The Ga_Zn–O_i pair in indium gallium zinc oxide (P2/m) (with its cations ordered, net spin 1 μB at charge 0 and 0 μB at charge -1) was studied in HISS (remark: one charge is never the lowest (negative U)), where its configuration coordinate displacement ΔQ for the 0/-1 transition equals 4.14 amu^½ Å and its largest single-atom relaxation between charge states 0 and -1 equals 0.30 angstrom. the ligand swap between SiH2I2 and Si(CH3)3(N(CH3)2) in the gas phase, forming SiHI2N(CH3)2 + SiH(CH3)3 was studied in PBE0-D3(BJ)//ωB97X-D3(BJ) (remark: not checked against measurements), where its molar reaction enthalpy Δ_rH at T = 298 K equals -17.8 kJ/mol. Within rev-vdW-DF2, ZrCpCl3 adsorbed on Al-terminated D023-ZrAl3(110) is found to have a ΔE_ZPE,ads of 0.01 eV, a net Bader charge of the adsorbate of -1.14 e, a change in work function due to adsorption of one adsorbate per 1.47 nm² of -0.24 eV and a highest harmonic vibrational frequency of the adsorbate of 3162 cm^-1. Within optB86b-vdW on r2SCAN geometries, Au migration by the interstitial mechanism in Ta5N6 (P63/mcm) (remark: not checked against measurements; may be a little too low, as the path may rely on the cell's periodic images) is found to have a migration barrier within the (001) plane of 3.67 eV, an upper bound on the 3D migration barrier of 6.21 eV and a solution energy at the highest saddle point, relative to bulk Au of 9.58 eV.